## smithsonite (ZnCO3) (space group R-3c, no. 167)
r2SCAN results
electron density-of-states effective mass: 1.2 mₑ
electron effective density of states (Nc) at 300 K: 3.1e+19 cm^-3
energy separation to the next conduction band: 0.18 eV
hole effective mass m_h*: 1.8 mₑ
effective hole mass for density of states calculations: 5.6 mₑ
effective density of states in the valence band at 300 K: 3.3e+20 cm^-3

## Ho2Si2O7 (space group P-1, no. 2)
r2SCAN results
electron density-of-states effective mass: 0.53 mₑ
electron effective density of states (Nc) at 300 K: 9.7e+18 cm^-3
energy separation to the next conduction band: 0.45 eV
hole effective mass m_h*: 16 mₑ
effective hole mass for density of states calculations: 8.6 mₑ
effective density of states in the valence band at 300 K: 6.3e+20 cm^-3

## PdZn2O4 (space group Imma, no. 74)
r2SCAN results
electron density-of-states effective mass: 0.50 mₑ
electron effective density of states (Nc) at 300 K: 8.8e+18 cm^-3
energy separation to the next conduction band: 0.76 eV
hole effective mass m_h*: 1.5 mₑ
effective hole mass for density of states calculations: 1.9 mₑ
effective density of states in the valence band at 300 K: 6.4e+19 cm^-3

## NpK2Br6 (space group P-31m, no. 162)
r²SCAN+rVV10 results
electron density-of-states effective mass: 12 mₑ
electron effective density of states (Nc) at 300 K: 1e+21 cm^-3
CB1–CB2 separation within the CBM spin channel: 0.00 eV
energy separation to the opposite-spin conduction band minimum: 0.60 eV
hole effective mass m_h*: 6.4 mₑ
effective hole mass for density of states calculations: 8.7 mₑ

## LiBC2O4F2 (space group Cmcm)
r2SCAN results
electron density-of-states effective mass: 11 mₑ
electron effective density of states (Nc) at 300 K: 8.8e+20 cm^-3
energy separation to the next conduction band: 0.05 eV
hole effective mass m_h*: 5.2 mₑ
effective hole mass for density of states calculations: 15 mₑ
effective density of states in the valence band at 300 K: 1.5e+21 cm^-3

## TcOF2 (space group Pnna, no. 52)
r2SCAN results
electron density-of-states effective mass: 8.1 mₑ
electron effective density of states (Nc) at 300 K: 5.7e+20 cm^-3
CB1–CB2 separation within the CBM spin channel: 0.12 eV
hole effective mass m_h*: 2.3 mₑ
effective hole mass for density of states calculations: 6.5 mₑ
effective density of states in the valence band at 300 K: 4.1e+20 cm^-3

## NpY3K3Se8 (space group R-3m, no. 166)
r²SCAN+rVV10 results
electron density-of-states effective mass: 6.4 mₑ
electron effective density of states (Nc) at 300 K: 4e+20 cm^-3
CB1–CB2 separation within the CBM spin channel: 0.06 eV
hole effective mass m_h*: 5.9 mₑ
effective hole mass for density of states calculations: 4.9 mₑ
effective density of states in the valence band at 300 K: 2.7e+20 cm^-3

## K5CuP2 (space group R-3m)
r²SCAN+rVV10 results
electron density-of-states effective mass: 0.28 mₑ
electron effective density of states (Nc) at 300 K: 3.7e+18 cm^-3
energy separation to the next conduction band: 1.40 eV
hole effective mass m_h*: 3.8 mₑ
effective hole mass for density of states calculations: 13 mₑ
effective density of states in the valence band at 300 K: 1.2e+21 cm^-3

## Ga4MnZnS8 (space group P-4, no. 81)
r2SCAN results
electron density-of-states effective mass: 0.58 mₑ
electron effective density of states (Nc) at 300 K: 1.1e+19 cm^-3
CB1–CB2 separation within the CBM spin channel: 0.28 eV
hole effective mass m_h*: 4.5 mₑ
effective hole mass for density of states calculations: 5.1 mₑ
effective density of states in the valence band at 300 K: 2.9e+20 cm^-3

## Y2S3 (space group R-3c)
r²SCAN+rVV10 results
electron density-of-states effective mass: 3.5 mₑ
electron effective density of states (Nc) at 300 K: 1.7e+20 cm^-3
energy separation to the next conduction band: 0.00 eV
hole effective mass m_h*: 1.5 mₑ
effective hole mass for density of states calculations: 1.4 mₑ
effective density of states in the valence band at 300 K: 4.1e+19 cm^-3

## NiK3H5 (space group P4/mbm, no. 127)
r2SCAN results
electron density-of-states effective mass: 2.2 mₑ
electron effective density of states (Nc) at 300 K: 8.1e+19 cm^-3
energy separation to the next conduction band: 0.00 eV
hole effective mass m_h*: 29 mₑ
effective hole mass for density of states calculations: 28 mₑ
effective density of states in the valence band at 300 K: 3.7e+21 cm^-3

## Li2MoO6Te (space group P21/c, no. 14)
r2SCAN results
electron density-of-states effective mass: 7.3 mₑ
electron effective density of states (Nc) at 300 K: 5e+20 cm^-3
energy separation to the next conduction band: 0.00 eV
hole effective mass m_h*: 1.9 mₑ
effective hole mass for density of states calculations: 2.1 mₑ
effective density of states in the valence band at 300 K: 7.6e+19 cm^-3